Calculated properties

| formula | symmetry | system | method | result |
|---|---|---|---|---|
| TlBa2TeO6 | Fm-3m | wavelength: 633, thickness: 200 | PBEsol | CIELAB b* -9; C* 9; α_sol (flat surface) 72 %; visible light transmission (VLT) at 200 nm film thickness 20 %; energy width of the hyperbolic regime 0.00 eV; 633 nm reflectivity contrast between light polarizations 0 points |
| Ba2AsBr | R-3m | - | G0W0 with spin-orbit coupling | calculated energy band gap 2.25 eV |
| Fe3Al2Ge3 | P-1 | - | r2SCAN | calculated energy band gap 0.00 eV |
| SrNiF6 | R-3m | - | r2SCAN | magnetization M 0.00 μB per atom |